DFT results

Task: estimate the PBEsol result for Li3PTe4 (space group Pmn21).
Answer: maximum zone-centre vibrational frequency of the computational cell 390.1 cm-1

Q: What does DD-PBE0 give for CaHfO5Si (space group C2/c)?
A: The calculated maximum gap around the Fermi energy is 7.905 eV and the calculated energy gap between occupied and unoccupied states is 7.905 eV.

Task: estimate the PBEsol result for Sb2Sc3Te (space group C2/c).
Answer: volume per atom 24.5 Å^3/atom

Task: estimate the optB88-vdW result for the (010) face of Mo2Nb3W3 (space group Immm) (9.0-Å-thick slab).
Answer: density of electronic states g(E) within roughly 0.2 eV on either side of the Fermi level 0.759 states/eV per atom